According to HSE06 (partly with r2SCAN force constants) + T-matrix and Boltzmann transport, Be on Ga's site in ZnInGaO4 (space group R3m) (ordered model, charge +1, no free-carrier scattering, 1e20 defects/cm³, averaged over directions) (remark: the same calculation in r2SCAN missed its lab check on dopants that give free carriers; the defect's scattering is probably a little low; the real, disordered material conducts heat much less well; probably a little high, from the phonon mesh) has a reduction of the lattice thermal conductivity at 300 K of 25 % and an added thermal resistivity at 300 K of 14 m K/kW.